crystal, space group, system, functional, remark, electron effective mass [electron masses]
ordered W0.75Mo0.25S1.5Te0.5, Pm, "ε_biax = +1.5% in the (001) plane, all other strains zero", r2SCAN+D3(BJ), doubtful, 0.64
Ge3Si3N8, R3, -, mBJ, -, 0.35
otavite (CdCO3), R-3c, -1.5% biaxial strain in the (10-10) plane, DFT-PBEsol, -, 0.59
GeTiO3, R-3, under biaxial strain of -1% in the (0001) plane, DFT-PBEsol, -, 1.41
ordered Ga2.5Al0.5NP2, Cm, -, DFT-PBEsol, doubtful: the gap is so narrow that the bands may be inverted, 0.12
CaB2PtO6, R-3, -, PW91, -, 2.84
calcite-type gallium borate, R-3c, "ε_[1-100] = -1%, uniaxial", DFT-PBEsol, -, 0.59
SnWO5, Pmn2_1, -, DFT-PBEsol, -, 0.64